Computed values

r2SCAN+rVV10 gives rhombohedral LiBeSb (R3m, rhombohedral) an electron mass in the lightest direction of 0.29 mₑ, an electron mass in the heaviest direction of 1.19 mₑ, a density-of-states mass of the electrons of 2.49 mₑ, an electrons' distance to the next band at their edge of 0.38 eV, an electrons' least distance to the next band, among the states near their edge of 0.25 eV and a distance from the electrons' edge to the other spin's of 0.00 eV.

r²SCAN gives Cu3Ga3Se4Br4 (P-4) an electron mass in the lightest direction of 0.22 mₑ, an electron mass in the heaviest direction of 0.28 mₑ, a density-of-states mass of the electrons of 0.22 mₑ, an electrons' distance to the next band at their edge of 1.19 eV, an electrons' least distance to the next band, among the states near their edge of 1.10 eV and a hole mass in the lightest direction of 1.13 mₑ.

r²SCAN predicts that trigonal thallium tellurite (P3̄m1, trigonal) has an electron mass in the lightest direction of 1.31 mₑ, an electron mass in the heaviest direction of 3.11 mₑ, a density-of-states mass of the electrons of 3.63 mₑ, an electrons' distance to the next band at their edge of 0.22 eV, an electrons' least distance to the next band, among the states near their edge of 0.02 eV and a hole mass in the lightest direction of 1.24 mₑ.

r²SCAN gives monoclinic indium monosulfide (C2/m, monoclinic) an electron mass in the lightest direction of 0.22 mₑ, an electron mass in the heaviest direction of 0.94 mₑ, a density-of-states mass of the electrons of 0.70 mₑ, an electrons' distance to the next band at their edge of 0.63 eV, an electrons' least distance to the next band, among the states near their edge of 0.17 eV and a hole mass in the lightest direction of 0.32 mₑ. As measured, InS (orthorhombic, Pnnm) has an electron mass of 0.4 m_e.

r²SCAN predicts that trigonal Ge₂SiTe₃ (P3m1, trigonal) has an electron mass in the lightest direction of 0.09 mₑ, an electron mass in the heaviest direction of 0.32 mₑ, a density-of-states mass of the electrons of 0.63 mₑ, an electrons' distance to the next band at their edge of 0.27 eV, an electrons' least distance to the next band, among the states near their edge of 0.18 eV and a hole mass in the lightest direction of 0.16 mₑ.

r2SCAN+D3 predicts that orthorhombic BiIBr₂ (Pnma, orthorhombic) has an electron mass in the lightest direction of 0.26 mₑ, an electron mass in the heaviest direction of 3.48 mₑ, a density-of-states mass of the electrons of 1.91 mₑ, an electrons' distance to the next band at their edge of 0.07 eV, an electrons' least distance to the next band, among the states near their edge of 0.00 eV and a hole mass in the lightest direction of 1.39 mₑ.

r²SCAN predicts that monoclinic Al₄P₂S₃ (Cc, monoclinic) has an electron mass in the lightest direction of 0.25 mₑ, an electron mass in the heaviest direction of 0.67 mₑ, a density-of-states mass of the electrons of 0.44 mₑ, an electrons' distance to the next band at their edge of 1.04 eV, an electrons' least distance to the next band, among the states near their edge of 0.96 eV and a distance from the electrons' edge to the other spin's of 0.00 eV.